Compound	Functional	Remark	Segregation energy from the same defect in bulk CuAl2 (negative if bound) [eV]
diffusion of the pair of substitutional Si and a vacancy on Cu sites along the Σ5 (310)[001] symmetric tilt grain boundary in θ-CuAl2	RPBE	not checked against measurements; the defect's lowest form includes an antisite, and might come apart	-0.39